First-principles data

| Formula | Space group | Case | Theory | Remark | Result |
|---|---|---|---|---|---|
| amorphous Ga2O3 | - | metal with a share of the trapped electrons at an O vacancy (charge 0) | LAK on r²SCAN geometries | such values missed their lab check; a learned potential made the glass; some sites include a lasting rearrangement of the glass | size of the quadrupole coupling C_Q of ⁷¹Ga (mean over 33 sites where that is Ga) 23.9 MHz; size of the quadrupole coupling C_Q of ⁷¹Ga (lowest of 33 sites where that is Ga) 13.0 MHz; size of the quadrupole coupling C_Q of ⁷¹Ga (highest of 33 sites where that is Ga) 34.8 MHz; scatter (1σ) of the size of the quadrupole coupling C_Q of ⁷¹Ga (over 33 sites where that is Ga) 6.1 MHz; size of the quadrupole coupling C_Q of ⁷¹Ga (mean over the 22 sites where it's bonded to 3 O) 25.5 MHz; size of the quadrupole coupling C_Q of ⁷¹Ga (mean over the 10 sites where it's bonded to 4 O) 21.3 MHz |
| dinickel silicide (Ni2Si) | Pnma | (110) facet, outer planes as cut: Ni/Ni/Si/Si at depths of 0.0/0.4/0.5/0.7 Å, axes: 5.0 × 3.7 × 7.0 Å | optB88-vdW//rev-vdW-DF2 | not checked against measurements | surface energy 2.03 J/m² |
| pair of neutral Na and Cu atoms in vacuum | - | lowest electronic state found, classical scattering by the repulsive part of the potential, by centre-of-mass energy | scalar-relativistic r²SCAN | not checked against measurements | momentum-transfer cross section (at 100 eV) 2.72 Å²; momentum-transfer cross section (at 300 eV) 1.59 Å²; momentum-transfer cross section (at 1000 eV) 0.750 Å²; momentum-transfer cross section (at 3000 eV) 0.345 Å² |
| O_i in a-In-Ga-Zn-O (In:Ga:Zn = 5:1:3) | - | at a site where it rests at charge 0 as a peroxide ion, with O bonded to Ga at 1.87 Å, In at 2.20 Å, and O bonded to Zn at 1.98 Å, Zn at 2.07 Å, Fermi level at the conduction band minimum, against ½O2 | r2SCAN | a learned potential made the glass; not checked against measurements, and a related check on crystals missed; one site in one model | formation energy (charge 0) 0.98 eV; formation energy (charge -2) 0.14 eV |
| HfSiO4 | I41/amd | interstitial P | r²SCAN with HSE06 band edges | a lower state may be missing | zero phonon line (electron capture at charge +2) 3.80 eV; relaxation energy (electron capture at charge +2) 1.29 eV; mean phonon energy (electron capture at charge +2) 77 meV; lower bound on the Huang Rhys factor (electron capture at charge +2) 16.9; classical barrier to nonradiative capture (electron capture at charge +2) 1.23 eV; emission width at 300 K (electron capture at charge +2) 0.78 eV |
| gaseous TeMe⁻ | - | singlet, anion of: methyltellurium | ωB97X-D3(BJ) | - | Te-C distance 2.172 Å |
| clean p(2×2) Ge(100) with tilted (buckled) surface dimers and adsorbed MoO2Cl2 | - | coverage 0.78 per nm², intact | r²SCAN+rVV10 | - | shortest bond from adsorbate Mo to surface Ge 2.75 Å; shortest bond from adsorbate Cl to surface Ge 2.44 Å; shortest bond from adsorbate O to surface Ge 1.99 Å; largest change in Mo-Cl bond length on adsorption 0.278 Å; largest change in Mo-O bond length on adsorption 0.105 Å |
| otherwise H-terminated Si(110) | - | band of the Si-H stretch of SiH2 bonded to Cl and Ge (2 modes per cell) at the reacting site before the step SiH2Cl* → SiH* + HCl(g) (at two bonded surface atoms (Ge-SiH2Cl and Ge-H)), 1.3 nm² cell | r²SCAN+rVV10 | - | mean length of the stretching bonds 1.480 Å; Cartesian force constant between the bond's two atoms (along the bond) 17.1 eV/Å² |
| F on O's site in amorphous In-Ga-Zn oxide (In:Ga:Zn = 2:2:1) | - | at an O site originally bonded to Ga at 1.83 Å, Ga at 1.99 Å, In at 2.14 Å | DD-PBE0 | a learned potential made the glass; not checked against measurements; one site in one model | transition level below conduction band (+1/-1) -0.45 eV |
| the aqueous cleavage of the Ge-Si bond of Ge(SiH3)(OH)2-SiH3 (a cluster model of SiGe) by HF2⁻ with NH4⁺ | - | 3 further explicit waters, etchant at 1 mol/L, its parts already together, associative path | ωB97M-V/C-PCM//B3LYP-D4 | this method missed its lab check | Gibbs energy of the product complex relative to the separated reactants (25 °C) -30.9 kJ/mol |
| hydrogen interstitial near the heterointerface of an amorphous HfO2 film on amorphous InGa3Zn2O8 | - | 1.9 Å into the amorphous InGa3Zn2O8 from interface 2, bonded to 1 O at charge +1, bonded to 1 In at charge -1 | HSE06 | one site in one model; one charge is only metastable; the glass itself may hold the carrier; includes a wider rearrangement of the stack; this method missed its lab check; includes rebonding | mass-weighted displacement ΔQ between the charge states (+1/-1) 24.5 amu^½ Å |
| ionizing collision of an electron with a free CH2FCHF molecule producing CH2FCH + F⁺ + 2e | - | parent molecule: 1,2-difluoroethyl radical | PBE0-D3(BJ)//ωB97X-D3(BJ) | not checked against measurements; a ground state's spin is unsure | thermochemical threshold energy at 0 K 22.60 eV |
| amorphous In-Ga-Zn oxide (In:Ga:Zn = 10:1:1) | - | O atom (bonded to 2 In and 1 Ga; to 3 In and 1 Ga without the defect; 3.08 Å from the defect) at an O vacancy holding one H (charge +1; as H on metal; the missing O was bonded to 3 In and 1 Zn; nearest metals In at 2.1 Å, In at 2.2 Å, Zn at 2.4 Å, In at 2.8 Å and In at 3.4 Å) | r2SCAN | not checked against measurements; a learned potential made the glass; without the cell's charged background, about 0.2 eV higher per unit of positive charge; with the core hole its sign may differ | initial-state O 1s binding-energy shift (relative to its element's mean in the defect-free film) 0.07 eV; initial-state O 1s binding-energy shift (relative to the same atom without the defect) -0.24 eV |
| amorphous TiO2 film surface with an areal OH density of 4.1/nm² | - | reaction Hf(OiPr)4 → Hf(OiPr)3* + OiPr* (Hf(OiPr)4 = tetraisopropoxohafnium), 1.46 nm² cell, gas at 10 Pa | transition-state theory on optB88-vdW//r²SCAN+rVV10 | r2SCAN+rVV10 missed its lab check on sticking probabilities; a lower path may exist; one patch of a glass that a learned potential made; the product can fall back, so it assumes a further step that takes 1 s | log10 of the net rate per site in s⁻¹, ignoring competing reactions (150 °C) -4.3; log10 of the net rate per site in s⁻¹, ignoring competing reactions (250 °C) -3.2; log10 of the net rate per site in s⁻¹, ignoring competing reactions (350 °C) -2.4; log10 of the net rate per site in s⁻¹, ignoring competing reactions (450 °C) -1.9 |
| Rh | Fm-3m | free-standing 0.66 nm thick (111) film, 3 atomic layers, with 8 H atoms/nm² adsorbed in an ordered layer on the top face | r2SCAN | magnetic here, unlike the bulk, perhaps spuriously | height of H above the film's highest atom 0.94 Å; shortest distance from adsorbed H to Rh 1.82 Å |
| the gas-phase dissociative electron attachment e⁻ + BCl2(OMe) → BCl2⁻ + OCH3 | - | - | ωB97M-V//ωB97X-D3(BJ) | not checked against measurements | thermochemical threshold energy at 0 K 4.43 eV |
| a single O adatom on Ni(111) | - | - | transition-state theory on r²SCAN+rVV10 with RPBE's prefactor | this method missed its lab check on barriers | rate per path of hopping in the easiest direction (25 °C) 370 s⁻¹; rate per path of hopping in the easiest direction (100 °C) 45000 s⁻¹; rate per path of hopping in the easiest direction (250 °C) 1.1e+07 s⁻¹; rate per path of hopping in the easiest direction (400 °C) 2.2e+08 s⁻¹ |
| monoclinic ZrO2 | P21/c | Te on O's site, on the O site with 3 Zr neighbours at a mean 2.09 Å, net spin 0 μB at charge 0 and 1 μB at charge -1 | DD-r²SCAN | such values missed their lab check | vertical photoionization energy (electron release from charge -1) 1.59 eV |
| gas-phase reaction Te(NHMe)2 → TeH(NHMe) + HN=CH2 | - | - | PBE0-D3(BJ) | not checked against measurements | activation enthalpy at 298 K (one step) 186.9 kJ/mol; activation entropy at 298 K and 1 bar (one step) -1 J/(mol K) |
| gaseous AlF2Br | - | name: bromodifluoroaluminium | CCSD(T)//ωB97X-D3(BJ) | - | vertical ionization energy 11.83 eV; adiabatic ionization energy 11.30 eV |
| gaseous SnEt2Cl⁺ | - | singlet, cation of: chlorodiethyltin | ωB97X-D3(BJ) | - | zero-point energy 3.601 eV |
| Te adsorbed on free-standing single-layer 2H-WS2 | - | - | r²SCAN+rVV10 | - | most stable charge with Fermi level in mid gap 0.00 e |
| vanadium aluminum carbide (V2AlC) | P63/mmc | diffusion of interstitial H, no tunneling, in the slowest direction, along [001] | RPBE + harmonic transition-state theory on rescaled r²SCAN geometries and vibrations | not checked against measurements | log10 of the diffusivity in m²/s (100 °C) -33.8; log10 of the diffusivity in m²/s (400 °C) -20.9; log10 of the diffusivity in m²/s (800 °C) -15.0; activation energy of diffusion (Arrhenius slope at 400 °C) 2.13 eV; log10 of the diffusion prefactor D0 in m²/s (400 °C) -5.0 |
| aqueous [Fe(NH3)3(OH)(H2O)]⁺ | - | trigonal bipyramidal, quintet | B3LYP-D4/C-PCM with no outer waters | - | O-H bond length of the most positive H 0.970 Å; zero-point energy 389.7 kJ/mol; coordination number of Fe 5 |